Computed values

[DFT-LDA] CrMnTe2 [Pnnm]: longest Te–X distance (X = first-shell neighbor) = 2.669 Å
[r²SCAN+rVV10] monoclinic WV3SeTe7 [No. 6], -1% (001) biaxial strain: longest Te–X distance (X = first-shell neighbor) = 2.817 Å, relative change in the (001) interplanar spacing = 0.753 %
[GGA-PBE] orthorhombic In8SeSTe6 [No. 35], under uniaxial strain of +2% in the [001] direction: longest Te–X distance (X = first-shell neighbor) = 2.867 Å, mean strain normal to the load axis = -0.404 %
[r²SCAN] orthorhombic Cd5Hg2SeTe6 [No. 44], +2% (001) biaxial strain: longest Te–X distance (X = first-shell neighbor) = 2.864 Å, relative change in the (001) interplanar spacing = -2.819 %
[r²SCAN] monoclinic GST225 (Ge2Sb2Te5) [No. 8], under uniaxial strain of +3% in the [001] direction: longest Te–X distance (X = first-shell neighbor) = 3.485 Å, mean strain normal to the load axis = -0.520 %
[GGA-PBE] orthorhombic TeMoO6 [No. 25], 12 GPa: longest Te–X distance (X = first-shell neighbor) = 1.895 Å, relative volume variation = -6.525 %
[r²SCAN+D3(BJ)] monoclinic molybdenum(IV) telluride (MoTe2) [No. 11], under uniaxial strain of -0.5% in the [010] direction: longest Te–X distance (X = first-shell neighbor) = 2.823 Å, mean strain normal to the load axis = 0.291 %
[r²SCAN] AuNaTe4 [P2/c], at 8 GPa: longest Te–X distance (X = first-shell neighbor) = 2.759 Å, relative volume variation = -21.44 %